Relaxed structures from a DFT study of Fe on B's site at the B core of the 90° Shockley partial in BAs (F-43m)

They can include metastable forms and reference structures, such as a clean host or a free molecule. Learned potentials proposed many of the starting structures, and made any amorphous part.

The defect in the dipole's cell (As288B287Fe, net moment 3 μB), relaxed in r2SCAN:
576
Lattice="16.5858 -16.6472 0.0114 18.557 16.6472 -0.0169 0 0 13.5337" pbc="T T T"
As 17.33 -14.206 0.032
B 19.24 -13.494 0.034
As 13.285 -11.447 0.021
As 19.151 -11.424 0.023
B 15.237 -10.741 0.022
B 21.067 -10.703 0.019
As 9.282 -8.684 0.019
As 15.204 -8.66 0.015
As 21.037 -8.651 0.012
B 11.255 -7.966 0.005
B 17.161 -7.967 0.014
As 17.181 -5.891 0.01
As 22.982 -5.922 0.004
B 24.923 -5.273 0.019
B 7.271 -5.161 0.013
B 13.266 -5.185 0.003
B 19.142 -5.201 0.008
As 24.955 -3.231 0.021
As 30.635 -3.211 0.006
As 7.213 -3.059 0.009
As 19.226 -3.128 0.006
B 3.223 -2.427 0.031
B 15.359 -2.419 0.003
B 21.194 -2.444 0
As 32.337 -0.375 0.001
As 15.575 -0.344 0.004
B 0.997 0.355 0.043
B 17.558 0.352 0
As 17.79 2.424 0.002
As 29.993 2.367 0.022
As 6.479 2.496 0.017
B 25.819 3.004 0.024
B 19.781 3.119 0.002
B 31.934 3.123 0.017
As 25.846 5.125 0.011
As 14.067 5.223 -0.004
As 19.889 5.194 0.004
B 27.839 5.838 0.007
B 16.016 5.899 -0.002
B 21.874 5.876 0.007
As 10.251 7.977 -0.006
As 16.049 7.962 0.002
As 21.908 7.964 0.006
B 12.189 8.638 0.01
B 17.993 8.66 0.001
B 23.88 8.657 0.011
As 12.181 10.679 0.025
As 17.976 10.732 0.002
As 23.867 10.758 0.006
B 14.101 11.382 -0.003
B 19.916 11.433 0.004
As 19.842 13.51 0.007
B 15.938 14.182 0
B 26.884 -2.597 0.082
As 3.003 -0.336 0.078
B 6.817 0.424 0.09
As 27.079 -0.596 0.293
Fe 10.228 0.568 1.123
As 10.295 -3.007 1.607
As 29.45 -0.521 1.618
As 14.41 -14.217 1.716
B 16.335 -13.502 1.721
As 16.237 -11.431 1.713
As 22.036 -11.393 1.704
B 12.256 -10.788 1.711
B 18.172 -10.731 1.712
As 12.236 -8.676 1.702
As 18.137 -8.66 1.705
As 23.93 -8.645 1.683
B 8.29 -7.968 1.711
B 14.212 -7.974 1.707
B 20.077 -7.961 1.704
B 25.874 -8.004 1.696
As 25.874 -5.976 1.702
As 14.231 -5.881 1.703
As 20.095 -5.897 1.699
As 8.29 -5.842 1.702
B 27.802 -5.312 1.743
B 16.213 -5.197 1.702
B 22.043 -5.218 1.695
B 10.276 -5.128 1.658
As 22.112 -3.151 1.694
As 4.254 -3.097 1.723
As 16.297 -3.117 1.701
B 29.698 -2.552 1.703
B 24.063 -2.493 1.704
B 6.217 -2.356 1.737
B 12.366 -2.39 1.672
B 18.284 -2.427 1.696
As 18.472 -0.353 1.69
As 24.214 -0.407 1.676
As 12.651 -0.325 1.716
B 20.464 0.342 1.673
B 33.24 0.344 1.694
B 14.657 0.378 1.692
As 14.88 2.444 1.691
As 20.737 2.41 1.689
As 3.64 2.456 1.72
As 9.221 2.621 1.654
B 28.874 2.969 1.707
B 16.853 3.126 1.692
B 22.775 3.076 1.691
B 5.514 3.2 1.707
B 11.144 3.246 1.686
As 28.828 5.109 1.699
As 16.959 5.198 1.692
As 22.856 5.166 1.696
As 11.195 5.282 1.685
B 24.859 5.829 1.713
B 13.133 5.921 1.693
B 18.925 5.891 1.694
B 7.358 5.971 1.658
As 13.152 7.965 1.7
As 18.965 7.968 1.694
As 24.878 7.95 1.702
B 15.086 8.653 1.694
B 20.926 8.664 1.696
As 15.07 10.711 1.695
As 20.913 10.748 1.697
B 16.993 11.419 1.694
B 22.87 11.46 1.699
As 16.92 13.488 1.691
B 18.833 14.199 1.695
As 18.624 16.291 1.704
As 27.8 -3.282 1.774
B 3.989 0.38 1.776
As 26.738 2.299 1.757
As 6.079 -0.253 1.882
B 26.173 0.276 1.878
B 9.374 -2.328 3.324
As 9.754 -0.254 3.266
B 23.299 0.298 3.348
B 30.314 0.303 3.334
B 8.307 3.335 3.335
As 17.333 -14.205 3.412
B 19.24 -13.49 3.418
As 13.285 -11.452 3.4
As 19.15 -11.424 3.405
B 15.238 -10.745 3.401
B 21.068 -10.716 3.401
As 9.279 -8.688 3.4
As 15.205 -8.664 3.396
As 21.037 -8.66 3.394
B 11.249 -7.959 3.389
B 17.162 -7.97 3.395
B 22.967 -7.976 3.382
As 17.182 -5.894 3.391
As 22.974 -5.936 3.385
As 11.256 -5.84 3.374
B 24.916 -5.313 3.387
B 13.251 -5.169 3.395
B 19.142 -5.202 3.389
B 7.306 -5.119 3.405
As 24.934 -3.292 3.389
As 30.643 -3.203 3.401
As 13.307 -3.076 3.4
As 19.225 -3.131 3.384
As 7.286 -2.984 3.409
B 3.204 -2.431 3.407
B 15.333 -2.411 3.391
B 21.187 -2.444 3.383
As 21.348 -0.369 3.369
As 32.314 -0.376 3.37
As 2.984 -0.339 3.423
As 15.524 -0.336 3.415
B 1.005 0.356 3.398
B 11.74 0.409 3.428
B 17.543 0.354 3.393
As 17.788 2.425 3.384
As 23.713 2.358 3.408
As 29.982 2.372 3.381
As 12.018 2.484 3.386
As 6.446 2.567 3.431
B 13.97 3.143 3.388
B 19.784 3.116 3.381
B 31.932 3.117 3.384
As 25.843 5.119 3.428
As 14.059 5.209 3.386
As 19.89 5.195 3.384
As 8.312 5.34 3.351
B 27.84 5.832 3.396
B 16.009 5.891 3.384
B 21.877 5.878 3.385
B 10.248 5.962 3.376
As 10.254 7.992 3.384
As 16.046 7.956 3.384
As 21.913 7.97 3.386
B 12.195 8.64 3.395
B 17.989 8.655 3.386
B 23.89 8.669 3.39
As 12.19 10.675 3.41
As 17.973 10.727 3.385
As 23.885 10.781 3.388
B 14.104 11.388 3.393
B 19.911 11.428 3.386
As 19.833 13.504 3.385
B 15.945 14.184 3.382
B 26.835 -2.596 3.482
B 25.816 2.997 3.462
As 26.561 -0.592 3.745
B 6.914 0.579 3.751
B 8.525 0.589 4.554
As 24.248 -0.555 4.926
As 9.172 2.547 4.981
As 14.4 -14.221 5.097
B 16.329 -13.508 5.103
As 16.234 -11.435 5.096
As 22.028 -11.379 5.107
B 12.283 -10.754 5.091
B 18.168 -10.734 5.096
As 12.253 -8.66 5.081
As 18.134 -8.664 5.089
As 23.93 -8.634 5.077
B 8.288 -7.974 5.093
B 14.222 -7.965 5.085
B 20.073 -7.968 5.085
B 25.873 -7.985 5.086
As 25.876 -5.952 5.091
As 8.288 -5.852 5.093
As 14.24 -5.88 5.079
As 20.089 -5.908 5.081
B 27.812 -5.303 5.114
B 16.219 -5.195 5.079
B 22.032 -5.235 5.076
B 10.273 -5.139 5.076
As 27.805 -3.271 5.141
As 22.09 -3.186 5.073
As 4.221 -3.124 5.095
As 16.305 -3.118 5.075
As 10.288 -3.02 5.064
B 24.03 -2.568 5.067
B 29.671 -2.505 5.083
B 6.152 -2.369 5.099
B 12.335 -2.354 5.111
B 18.292 -2.425 5.074
As 18.485 -0.351 5.076
As 29.512 -0.409 5.05
B 20.467 0.346 5.065
B 33.253 0.344 5.064
B 3.836 0.373 5.14
B 14.574 0.372 5.128
As 26.992 2.338 5.147
As 14.883 2.44 5.084
As 20.728 2.416 5.077
As 3.625 2.463 5.107
B 16.856 3.122 5.076
B 22.749 3.094 5.079
B 28.961 3.08 5.093
B 5.503 3.223 5.119
B 11.117 3.187 5.07
As 11.172 5.243 5.067
As 16.961 5.197 5.077
As 22.847 5.177 5.081
As 28.881 5.167 5.083
B 13.118 5.904 5.078
B 18.926 5.887 5.076
B 24.846 5.851 5.095
B 7.356 5.981 5.059
As 13.147 7.953 5.083
As 18.963 7.963 5.077
As 24.871 7.959 5.086
B 15.085 8.64 5.077
B 20.922 8.655 5.079
As 15.075 10.696 5.075
As 20.905 10.737 5.078
B 16.995 11.417 5.077
B 22.856 11.441 5.08
As 16.928 13.489 5.073
B 18.843 14.2 5.079
As 18.649 16.293 5.077
As 5.782 -0.287 5.204
As 12.499 -0.263 5.22
B 27.554 0.298 5.276
As 8.638 -0.259 6.49
B 9.127 -2.328 6.681
As 21.432 -0.376 6.723
B 23.478 0.301 6.698
B 30.422 0.299 6.726
As 23.753 2.368 6.741
B 8.331 3.275 6.699
As 8.313 5.3 6.737
As 17.326 -14.206 6.801
B 19.232 -13.492 6.804
As 13.288 -11.447 6.787
As 19.148 -11.42 6.792
B 15.24 -10.742 6.788
B 21.062 -10.694 6.789
As 9.283 -8.685 6.785
As 15.206 -8.661 6.78
As 21.038 -8.642 6.781
B 11.257 -7.971 6.771
B 17.163 -7.967 6.779
B 22.972 -7.95 6.769
As 11.275 -5.865 6.754
As 17.184 -5.892 6.773
As 22.987 -5.906 6.772
B 24.935 -5.255 6.783
B 7.255 -5.174 6.783
B 13.267 -5.182 6.769
B 19.146 -5.201 6.772
As 24.97 -3.204 6.789
As 30.647 -3.222 6.761
As 7.184 -3.082 6.782
As 13.348 -3.095 6.764
As 19.231 -3.128 6.767
B 3.213 -2.43 6.802
B 15.361 -2.417 6.765
B 21.202 -2.446 6.762
As 32.368 -0.376 6.759
As 15.582 -0.343 6.768
B 0.993 0.354 6.816
B 17.565 0.352 6.76
As 17.795 2.424 6.767
As 30.001 2.37 6.785
As 6.478 2.496 6.797
As 12.062 2.558 6.787
B 25.828 3.009 6.788
B 19.784 3.117 6.768
B 31.941 3.123 6.782
B 13.999 3.181 6.768
As 25.849 5.127 6.776
As 14.076 5.231 6.771
As 19.889 5.193 6.77
B 27.841 5.84 6.771
B 16.019 5.906 6.768
B 21.873 5.873 6.774
B 10.244 5.954 6.755
As 10.25 7.984 6.76
As 16.052 7.966 6.77
As 21.905 7.959 6.773
B 12.191 8.64 6.776
B 17.994 8.661 6.769
B 23.875 8.651 6.778
As 12.185 10.677 6.789
As 17.977 10.731 6.77
As 23.858 10.748 6.775
B 14.107 11.376 6.761
B 19.915 11.431 6.772
As 19.838 13.507 6.776
B 15.948 14.179 6.764
B 26.914 -2.583 6.855
As 2.983 -0.339 6.85
B 6.709 0.399 6.886
B 11.597 0.575 7.036
As 27.222 -0.585 7.125
B 9.955 0.572 7.773
As 29.489 -0.554 8.318
As 9.324 2.55 8.314
B 10.284 -5.131 8.417
As 10.31 -3.014 8.358
B 12.393 -2.359 8.433
As 18.503 -0.354 8.442
As 24.243 -0.405 8.449
B 20.498 0.34 8.431
B 11.177 3.313 8.445
B 7.353 5.98 8.423
As 14.408 -14.217 8.486
B 16.333 -13.503 8.49
As 16.236 -11.431 8.481
As 22.032 -11.388 8.47
B 12.257 -10.788 8.477
B 18.17 -10.729 8.481
As 12.239 -8.678 8.468
As 18.137 -8.658 8.473
As 23.928 -8.638 8.452
B 8.292 -7.967 8.478
B 14.215 -7.977 8.47
B 20.077 -7.957 8.472
B 25.872 -7.996 8.462
As 25.874 -5.968 8.47
As 14.238 -5.886 8.464
As 20.097 -5.894 8.467
As 8.293 -5.842 8.467
B 27.807 -5.321 8.509
B 16.219 -5.2 8.465
B 22.046 -5.212 8.465
As 27.805 -3.297 8.547
As 4.241 -3.106 8.495
As 16.309 -3.121 8.459
As 22.117 -3.146 8.462
B 29.706 -2.58 8.461
B 24.07 -2.488 8.475
B 6.194 -2.365 8.51
B 18.296 -2.428 8.458
As 12.743 -0.286 8.486
B 33.236 0.344 8.466
B 14.707 0.366 8.466
As 26.741 2.31 8.527
As 14.904 2.442 8.456
As 20.748 2.41 8.452
As 3.631 2.457 8.487
B 28.874 2.977 8.471
B 16.865 3.128 8.459
B 22.784 3.072 8.458
B 5.503 3.205 8.469
As 28.829 5.114 8.463
As 16.966 5.2 8.459
As 22.86 5.164 8.462
As 11.203 5.316 8.458
B 24.861 5.83 8.479
B 13.141 5.94 8.46
B 18.928 5.892 8.461
As 13.159 7.976 8.467
As 18.965 7.968 8.462
As 24.878 7.951 8.469
B 15.09 8.66 8.462
B 20.925 8.662 8.464
As 15.073 10.714 8.464
As 20.91 10.745 8.466
B 16.995 11.42 8.462
B 22.864 11.454 8.468
As 16.921 13.487 8.46
B 18.832 14.199 8.466
As 18.622 16.291 8.48
B 3.949 0.377 8.553
As 5.999 -0.267 8.657
B 26.213 0.28 8.652
As 9.874 -0.237 9.773
B 8.335 3.29 10.029
As 11.264 -5.841 10.134
As 13.334 -3.089 10.143
B 9.418 -2.297 10.055
As 21.367 -0.368 10.142
As 32.28 -0.383 10.123
B 23.328 0.295 10.135
B 30.242 0.303 10.1
As 17.803 2.425 10.148
As 29.966 2.377 10.148
As 12.033 2.486 10.12
B 13.98 3.147 10.145
B 19.793 3.118 10.147
As 14.065 5.212 10.148
As 19.896 5.196 10.15
As 8.324 5.309 10.088
B 10.244 5.977 10.139
B 15.939 14.181 10.149
As 17.33 -14.205 10.183
B 19.237 -13.49 10.186
As 13.281 -11.453 10.169
As 19.149 -11.424 10.174
B 15.235 -10.747 10.169
B 21.067 -10.714 10.167
As 9.281 -8.686 10.166
As 15.204 -8.665 10.163
As 21.036 -8.659 10.162
B 11.252 -7.959 10.154
B 17.161 -7.97 10.163
B 22.967 -7.976 10.15
As 17.184 -5.894 10.158
As 22.974 -5.935 10.156
B 24.915 -5.308 10.157
B 13.262 -5.176 10.152
B 19.144 -5.201 10.157
B 7.314 -5.109 10.168
As 24.934 -3.286 10.162
As 30.638 -3.205 10.178
As 19.229 -3.129 10.152
As 7.305 -2.97 10.165
B 26.838 -2.595 10.244
B 3.201 -2.432 10.18
B 15.36 -2.415 10.151
B 21.192 -2.442 10.152
As 2.976 -0.34 10.206
As 15.605 -0.342 10.158
B 0.997 0.356 10.179
B 11.82 0.403 10.152
B 17.591 0.351 10.15
As 23.719 2.358 10.18
As 6.458 2.565 10.166
B 25.815 3.003 10.233
B 31.925 3.113 10.152
As 25.844 5.123 10.195
B 27.84 5.834 10.163
B 16.013 5.894 10.15
B 21.881 5.879 10.152
As 10.249 7.999 10.152
As 16.047 7.958 10.152
As 21.916 7.971 10.153
B 12.194 8.641 10.163
B 17.99 8.657 10.154
B 23.893 8.672 10.157
As 12.188 10.672 10.181
As 17.973 10.728 10.154
As 23.89 10.785 10.154
B 14.101 11.387 10.162
B 19.91 11.428 10.156
As 19.831 13.503 10.157
B 6.913 0.564 10.434
As 26.55 -0.588 10.49
B 8.56 0.557 11.087
As 9.175 2.522 11.698
As 12.252 -8.659 11.849
As 23.935 -8.651 11.839
As 14.242 -5.881 11.845
B 16.221 -5.196 11.848
B 22.03 -5.236 11.846
B 10.285 -5.127 11.831
As 22.088 -3.184 11.845
As 16.31 -3.12 11.844
As 10.319 -3.005 11.798
B 24.027 -2.566 11.843
B 12.38 -2.379 11.85
B 18.295 -2.425 11.845
As 24.254 -0.55 11.751
As 18.494 -0.351 11.848
As 29.47 -0.41 11.84
As 12.656 -0.31 11.849
B 20.47 0.347 11.837
B 33.217 0.342 11.834
B 14.665 0.362 11.846
As 14.893 2.437 11.838
As 20.729 2.417 11.845
B 16.862 3.125 11.84
B 22.748 3.096 11.848
B 11.107 3.185 11.789
As 11.169 5.243 11.819
As 16.965 5.198 11.841
As 22.848 5.179 11.849
B 13.116 5.902 11.838
B 18.929 5.889 11.843
B 7.367 5.954 11.807
As 13.145 7.952 11.85
As 18.966 7.965 11.844
B 15.083 8.641 11.844
B 20.926 8.658 11.846
As 15.071 10.698 11.846
As 20.909 10.741 11.845
B 16.992 11.418 11.845
B 22.863 11.447 11.846
As 16.922 13.491 11.845
B 18.837 14.2 11.848
As 18.629 16.292 11.844
As 14.391 -14.222 11.866
B 16.324 -13.509 11.871
As 16.231 -11.436 11.865
As 22.033 -11.385 11.866
B 12.279 -10.754 11.86
B 18.167 -10.736 11.864
As 18.132 -8.665 11.857
B 8.292 -7.968 11.859
B 14.221 -7.966 11.853
B 20.071 -7.969 11.853
B 25.872 -7.987 11.854
As 25.871 -5.956 11.861
As 20.087 -5.909 11.85
As 8.298 -5.843 11.854
B 27.807 -5.304 11.882
As 27.793 -3.273 11.91
As 4.234 -3.117 11.86
B 29.657 -2.502 11.858
B 6.174 -2.361 11.859
B 3.868 0.377 11.909
As 26.981 2.34 11.916
As 3.635 2.462 11.867
B 28.951 3.08 11.865
B 5.515 3.219 11.865
As 28.877 5.167 11.852
B 24.847 5.854 11.864
As 24.875 7.963 11.853
As 5.837 -0.278 11.957
B 27.512 0.299 12.037
As 8.776 -0.238 13.051
B 9.179 -2.316 13.431
B 22.972 -7.966 13.531
As 11.271 -5.857 13.521
As 13.348 -3.102 13.531
As 21.406 -0.371 13.506
B 23.424 0.302 13.479
B 30.387 0.294 13.524
B 11.829 0.495 13.493
As 23.737 2.365 13.513
As 12.031 2.53 13.497
B 8.335 3.245 13.451
B 13.989 3.169 13.526
As 8.322 5.286 13.499
B 10.248 5.941 13.517
